Computed values

| Formula | Symmetry | Method | Zero-frequency electronic refractive index | ion-clamped dielectric constant | Real part of the complex refractive index at 589 nm | Optical birefringence (λ → ∞) | Δn(589 nm) | Abbe number (νd) |
|---|---|---|---|---|---|---|---|---|
| V2O3F3 | Cm | r2SCAN+U+rVV10 shifted to the HSE06 gap | 2.02 | 4.09 | 2.09 | 0.192 | 0.230 | 19 |